Simulation summary

When a surface Ir atom (bonded to 9 Ir, and to N of the adsorbate; 0.1 Å above the adsorbate-free surface's top heavy atom; one of 2 alike) beside the adsorbed product of the step SiMe3* → SiMe2* + Me* (earlier: SiMe3(NMe2) dissociates at its bond to NMe2) on bare Ir(111) (coverage 0.98 per nm²) is calculated with RPBE ΔSCF on r2SCAN+rVV10 geometries (remark: its lab check passed, but had no case like this; the product may have lower forms), the BE(Ir 4f7/2) relative to the Fermi edge with single-line experimental calibration is 60.57 eV and the Ir 4f7/2 binding energy shift relative to the substrate peak is -0.24 eV.